DFT results

formula; space group; system; theory; remark; result
CuIr6Ti5; Immm; on the lattice of Ti5Co6Cu; HSE06; -; density of electronic states g(E) within roughly 0.4 eV on either side of the Fermi level 0.442 states/eV per atom
SnNb3S5Se3; P3m1; at 1 GPa; TASK; -; density of electronic states g(E) within roughly 0.4 eV on either side of the Fermi level 0.458 states/eV per atom
Rh8IrRuV2; C2/m; -; r2SCAN+SOC; -; density of electronic states g(E) within roughly 0.4 eV on either side of the Fermi level 0.886 states/eV per atom
CrTa4NbB6; P2/m; on the lattice of CrTa4NbC6; MS1; -; density of electronic states g(E) within roughly 0.4 eV on either side of the Fermi level 0.251 states/eV per atom
PbHf4Se8Te2; P3m1; -; HSE06; -; density of electronic states g(E) within roughly 0.4 eV on either side of the Fermi level 0.064 states/eV per atom
Ir10TiTa; Pmmm; -; HSE06; -; density of electronic states g(E) within roughly 0.4 eV on either side of the Fermi level 0.519 states/eV per atom
MoW3Ge2Si6; Pm; +1% uniaxial strain along [010]; AM05; -; density of electronic states g(E) within roughly 0.4 eV on either side of the Fermi level 0.157 states/eV per atom
Ni5Pd; C2/m; no spin; r²SCAN; -; density of electronic states g(E) within roughly 0.4 eV on either side of the Fermi level 2.197 states/eV per atom
Al10Cu2Rh3Pt; Amm2; -; r²SCAN; -; density of electronic states g(E) within roughly 0.4 eV on either side of the Fermi level 0.263 states/eV per atom
NbRu5CoAl5; I-4m2; at 3 GPa; PBEsol; -; density of electronic states g(E) within roughly 0.4 eV on either side of the Fermi level 0.580 states/eV per atom
C14H12N2Se4; P-1; -; r2SCAN+D3(BJ); -; density of electronic states g(E) within roughly 0.4 eV on either side of the Fermi level 0.091 states/eV per atom
Ti2Se3Te; P-6m2; +2.4% uniaxial strain along [0001]; rev-vdW-DF2; -; "density of electronic states g(E) within roughly 0.4 eV on either side of the Fermi level 0.673 states/eV per atom; ΔE vs. the undeformed cell 1.079 meV/atom; σ (uniaxial, tension positive) 0.758 GPa"
NbSn2; Fddd; +0.8% biaxial strain in the (001) plane; SOGGA11; -; density of electronic states g(E) within roughly 0.4 eV on either side of the Fermi level 0.538 states/eV per atom
Sn4Cu4La3; I-43m; -; r²SCAN; -; density of electronic states g(E) within roughly 0.4 eV on either side of the Fermi level 0.569 states/eV per atom
Cu12Ga3Ge; Fmm2; +1% biaxial strain in the (100) plane; PBEsol; -; "density of electronic states g(E) within roughly 0.4 eV on either side of the Fermi level 0.302 states/eV per atom; ΔE vs. the undeformed cell 1.935 meV/atom; average of the two in-plane principal stresses (tension taken as positive) 2.557 GPa"
NpSi2; C2/c; -; MS-B86bl; -; "density of electronic states g(E) within roughly 0.4 eV on either side of the Fermi level 1.803 states/eV per atom; largest local magnetic moment (spin contribution) 3.594 Bohr magnetons"
W3Ta5N6; C2/m; -; HSE12+SOC; -; density of electronic states g(E) within roughly 0.4 eV on either side of the Fermi level 0.284 states/eV per atom
Al4Ni3CoMn8; P-43m; -0.8% uniaxial strain along [110]; PBEsol; doubtful; "density of electronic states g(E) within roughly 0.4 eV on either side of the Fermi level 0.851 states/eV per atom; DOS spin polarization near EF -0.43 %; largest local magnetic moment (spin contribution) 2.605 Bohr magnetons; ΔE vs. the undeformed cell 0.135 meV/atom; σ (uniaxial, tension positive) -0.370 GPa"
Ti3Te4; P6_3/m; -; HSEsol; -; density of electronic states g(E) within roughly 0.4 eV on either side of the Fermi level 0.412 states/eV per atom
Ge8SiC7; P3m1; at 1 GPa; r2SCAN+rVV10; -; density of electronic states g(E) within roughly 0.4 eV on either side of the Fermi level 0.227 states/eV per atom
Re2Zr2STe7; P3m1; -; r²SCAN; -; density of electronic states g(E) within roughly 0.4 eV on either side of the Fermi level 0.535 states/eV per atom
MoTa3N2; P-3m1; P-3m1 order with 25% unlike pairs; revTPSS; -; density of electronic states g(E) within roughly 0.4 eV on either side of the Fermi level 0.531 states/eV per atom
Zr5Se6Te4; P-3m1; +1% biaxial strain in the (0001) plane, other dimensions held; LDA; -; density of electronic states g(E) within roughly 0.4 eV on either side of the Fermi level 0.289 states/eV per atom
SnCu2Te3; Cc; P1 order; EV93; -; density of electronic states g(E) within roughly 0.4 eV on either side of the Fermi level 0.198 states/eV per atom
Nb3SnPb2O9; Cmmm; +2.25% shear strain between [100] and [001]; r²SCAN; -; "density of electronic states g(E) within roughly 0.4 eV on either side of the Fermi level 0.362 states/eV per atom; ΔE vs. the undeformed cell 0.373 meV/atom; σ_shear 0.453 GPa"
SrLa2Al2Ge4; P-1; C2/m order; PBEsol; -; "density of electronic states g(E) within roughly 0.4 eV on either side of the Fermi level 0.422 states/eV per atom; energy relative to the ordered Cm structure -15.14 meV/atom"
SnV2O6; P-31m; spins ferromagnetic; r²SCAN; -; "density of electronic states g(E) within roughly 0.4 eV on either side of the Fermi level 0.418 states/eV per atom; DOS spin polarization near EF 99.20 %; largest local magnetic moment (spin contribution) 0.876 Bohr magnetons"
Lu3S4; I-43d; -; r²SCAN; -; density of electronic states g(E) within roughly 0.4 eV on either side of the Fermi level 0.521 states/eV per atom
GaTlIr2Fe2Hf2; P-4m2; -; mTASK; -; density of electronic states g(E) within roughly 0.4 eV on either side of the Fermi level 0.374 states/eV per atom
TaNb5Mo6; Immm; +3% biaxial strain in the (100) plane; r²SCAN; -; "density of electronic states g(E) within roughly 0.4 eV on either side of the Fermi level 0.706 states/eV per atom; ΔE vs. the undeformed cell 25.70 meV/atom; average of the two in-plane principal stresses (tension taken as positive) 8.201 GPa"
CrAu2; Pnma; -; r²SCAN; -; "density of electronic states g(E) within roughly 0.4 eV on either side of the Fermi level 0.490 states/eV per atom; largest local magnetic moment (spin contribution) 3.798 Bohr magnetons"
GaIrRuCr; R3m; -; PBEsol; doubtful: the average over energy may be far from the value at the Fermi level itself, and can even change the other way; density of electronic states g(E) within roughly 0.4 eV on either side of the Fermi level 0.520 states/eV per atom